Cu3Mo (P4/mmm) by GGA-PBEsol → DOS near EF (about ±0.2 eV) 0.498 states/eV per atom, mean magnitude of the group velocity on the Fermi surface 5.358 10⁵ m/s, Drude plasma energy ħω_p averaged over directions 6.605 eV, ħω_p,ab 7.449 eV, ωp ∥ c 4.464 eV, mean ρ0 × λ over crystal directions 8.185 10⁻¹⁶ Ω m²